First-principles data

r²SCAN+SOC gives an Y$_{6}$BiSe$_{5}$(010) slab in C2/m (12.3 Å film) a work function Φ of 2.68 eV. PBEsol+SOC predicts that a TiVZn$_{4}$(110) slab in P4/mmm (3.8 Å film) has a work function Φ of 4.26 eV. DFT (r2SCAN) gives a PtPd$_{5}$Cu$_{6}$(010) slab in Cmmm (18.9 Å film) a work function Φ of 5.07 eV. hybrid DFT (HSE06) gives an IrRhZnGa(110) slab in F$\bar{4}$3m (6.3 Å film) a work function Φ of 4.76 eV. DFT (r2SCAN) gives a (100) slab of BaAu$_{2}$InSn (about 9 Å thick) a work function Φ of 3.84 eV. hybrid DFT (HSE06) predicts that an IrZnIn$_{2}$(0001) slab in P6$_{3}$/mmc (8.6 Å film) has a work function Φ of 3.62 eV. DFT-PBEsol predicts that the (11-20) surface of CoNi2Cu in R-3m (3.7 Å film) has a work function Φ of 4.54 eV. DFT (r2SCAN) predicts that a TiW$_{2}$NbO$_{8}$(010) slab in Cmm2 (3.4 Å film) has a work function Φ of 5.07 eV.